Simulation summary

the first intermediate in the aqueous cleavage of the Zr-O bond of ZrF3-OSi(OH)3 (a cluster model of a silicate of Zr) by HF with H3O⁺, 3 further explicit waters, etchant at 1 mol/L, its parts already together, a path on which the metal first binds the new group; at this point: with the bond whole and a new group other than water on the metal / ωB97M-V/SMD//B3LYP-D4 / Wiberg bond index of the Zr–O bond to the leaving group 0.76 / IAO charge on the central Zr atom 1.87 e / IAO charge on the leaving O -0.94 e
first transition state in the aqueous cleavage of the Zr-O bond of Zr(OH)3-OZr(OH)3 (a cluster model of ZrO2) by two HF, 3 further explicit waters, etchant at 1 mol/L, its parts already together, a path on which the metal first binds the new group; at this point: Zr-F forms / ωB97M-V/SMD//B3LYP-D4 / Wiberg bond index of the Zr–O bond to the leaving group 0.78 / IAO charge on the central Zr atom 1.77 e / IAO charge on the leaving O -0.81 e / bond order (Wiberg) of the nascent Zr–F bond 0.04
the first intermediate in the aqueous cleavage of the Zr-O bond of Zr(OH)2F-OZr(OH)3 (a cluster model of ZrO2) by HF with H3O⁺, 3 further explicit waters, etchant at 1 mol/L, its parts already together, a path on which the metal first binds the new group; at this point: with the bond whole and a new group other than water on the metal / ωB97M-V/SMD//B3LYP-D4 / Wiberg bond index of the Zr–O bond to the leaving group 0.93
second intermediate in the aqueous cleavage of the Zr-O bond of Zr(OSiH3)2(OH)-OSiH3 (a cluster model of a silicate of Zr) by HF with H3O⁺, 3 further explicit waters, etchant at 1 mol/L, its parts already together, a path on which the metal first binds the new group; at this point: with the bond whole and a new group other than water on the metal / ωB97M-V/SMD//B3LYP-D4 / Wiberg bond index of the Zr–O bond to the leaving group 0.86 / IAO charge on the central Zr atom 1.79 e / IAO charge on the leaving O -0.92 e / WBI of the newly formed Zr–F bond 0.71
the fourth intermediate in the aqueous cleavage of the Zr-O bond of Zr(OH)3-OZr(OH)3 (a cluster model of ZrO2) by two HF, 3 further explicit waters, etchant at 1 mol/L, its parts already together, a path on which the metal first binds the new group; at this point: with the bond whole and a new group other than water on the metal / ωB97M-V/SMD//B3LYP-D4 / Wiberg bond index of the Zr–O bond to the leaving group 0.19 / IAO charge on the central Zr atom 1.80 e / IAO charge on the leaving O -0.69 e